DFT results

PET-OMat-S (machine-learned potential) run on orthorhombic ordered GaP0.25As0.5Sb0.25 [Pmm2, no. 25] finished: formation energy = -0.28 eV/atom
DFT-PBE run on monoclinic Cu3Al5 [Pm, no. 6] finished: density of states within about 0.2 eV of the Fermi level = 0.300 states/eV per atom
DFT-PBEsol run on rock-salt yttrium monoselenide [Fm-3m, no. 225] finished: density of states within about 0.2 eV of the Fermi level = 0.494 states/eV per atom, mean Fermi velocity = 8.502 10⁵ m/s, shear modulus (Hill average) = 34.53 GPa, Young's modulus (Hill average) = 91.54 GPa, elastic constant C11 = 218.2 GPa, elastic constant C12 = 22.15 GPa
PET-OMAD-S+D3(BJ) (machine-learned potential) run on orthorhombic aluminum oxychloride [Pmmn, no. 59] finished: bulk modulus = 58 GPa
DFT-PBE run on 6H-barium titanate finished: calculated smallest direct gap = 1.731 eV; vs lab value: BaTiO3 (tetragonal, P4mm): smallest direct gap = 3.13 eV (single crystal, 298 K, from k^2 extrapolation, optical absorption edge)
r2SCAN+rVV10 run on LiInO2 [I41/amd], -1.5% biaxial strain in the (001) plane finished: mean electron effective mass = 0.30 m_e
DFT-PBEsol run on Hf2ZrNbO8 [Amm2] finished: formation energy = -3.24 eV/atom
SevenNet-0 (machine-learned potential) run on monoclinic Hf2TaNi2Si3 [Cm, no. 8], ε_biax = -2.4% in the (001) plane finished: energy relative to the unstrained cell = 13.37 meV/atom, mean in-plane stress, positive in tension = -5.914 GPa
DFT-PBE run on rhombohedral LiLuO2 [R-3m, no. 166] (remark: without LO-TO splitting) finished: highest zone-center phonon frequency = 499 cm-1
GFN1-xTB (tight binding) run on Al2PAs [R-3m] finished: volume = 16.8 Å³/atom
DFT-PBE run on orthorhombic YRe2SiC [Cmcm, no. 63], ε_biax = -2% in the (001) plane finished: volume = 15.3 Å³/atom
DFT-PBE run on trigonal Rb3Cl2Br [P-3m1, no. 164] finished: density = 3.338 g/cm³, mean distance to the nearest neighbour = 3.474 Å, lattice constant a = 5.731 Å, lattice constant c = 7.120 Å, mean distance from the Rb site to its first shell of neighbours = 3.717 Å
GFN1-xTB (tight binding) run on rhombohedral ordered Ga0.2Al0.8P0.2As0.8 [R3m, no. 160], +2% biaxial strain in (0001), no Poisson relaxation finished: energy relative to the unstrained cell = 8.100 meV/atom, mean in-plane stress, positive in tension = 2.805 GPa
DFT-PBE run on tetragonal V2HF [P-4m2, no. 115], constrained to the Ti2HF lattice finished: density of states within about 0.2 eV of the Fermi level = 0.647 states/eV per atom, mean Fermi velocity = 2.457 10⁵ m/s, spin polarisation near the Fermi level = 18.77 %
DFT-PBE run on chalcopyrite silver aluminum selenide [I-42d, no. 122], +3% biaxial strain in (110), no Poisson relaxation finished: energy relative to the unstrained cell = 15.61 meV/atom, mean in-plane stress, positive in tension = 3.110 GPa
PET-OMat-S (machine-learned potential) run on rock-salt LaSb [Fm-3m], +1% biaxial strain in the (001) plane finished: lowest optical phonon at the zone centre (negative if imaginary) = 98.97 cm⁻¹
DFT-PBEsol run on K2TaNbO6 [Pm], +4.5% uniaxial strain along [001] finished: lattice constant a = 3.956 Å, lattice constant b = 3.951 Å, lattice constant c = 8.347 Å, density = 5.703 g/cm³, mean distance to the nearest neighbour = 2.088 Å, shortest distance from O to its first shell of neighbours = 1.856 Å
r2SCAN+rVV10 run on cubic Rh2CdSn [Fm-3m, no. 225], external pressure of 2.5 GPa finished: calculated band gap = 0.00 eV
DFT-r2SCAN run on monoclinic GeSi2O6 [C2/c, no. 15] finished: hole mass (harmonic mean over directions) = 2.287 m_e
GW (G0W0@PBEsol) run on 3C-silicon carbide [F-43m, no. 216], external pressure of 4 GPa finished: calculated smallest direct gap = 5.618 eV; vs lab value: SiC (cubic, F-43m) at ambient pressure: smallest direct gap = 6.0 eV (300 K)
rev-vdW-DF2 run on α-tin monoxide [P4/nmm, no. 129], ε_biax = +3% in the (001) plane finished: calculated smallest direct gap = 1.940 eV; vs lab value: unstrained SnO (P4/nmm): smallest direct gap = 2.27 eV
SevenNet-l3i5+D3(BJ) (machine-learned potential) run on H2TeO4 [P212121] finished: volume = 11.5 Å³/atom
DFT-r2SCAN run on rhombohedral ordered Cd0.5Hg0.5S0.5Se0.5 [R3m, no. 160] (remark: without LO-TO splitting) finished: highest zone-center phonon frequency = 256 cm-1
DFT-PBEsol run on monoclinic FeCo2Pd [C2/m, no. 12] finished: volume = 12.0 Å³/atom